Computed values

Formula & Symmetry & Functional & Remark & Bulk modulus [GPa] \\
\hline
GeSi3C3Sn & Pm & PET-OMAD-S (machine-learned potential) & doubtful: it relaxed to a cell whose proportions differ from the given one's by over 8% & 136 \\